According to r²SCAN, an O atom (bonded to 3 In and 1 Zn; 3.32 Å from the defect) at an O vacancy holding two H (charge 0; as two H on metals; the missing O was bonded to 2 In and 2 Ga; nearest metals Ga at 1.8 Å, In at 2.1 Å, Ga at 2.4 Å, In at 2.5 Å and In at 3.6 Å) in a-InGaZnO4 obtained at a quenching rate of 270 K ps⁻¹ (remark: such values missed their lab check; a learned potential made the glass) has a C_Q(¹⁷O) of 1.81 MHz and an asymmetry ηQ of the quadrupole coupling tensor of 0.87.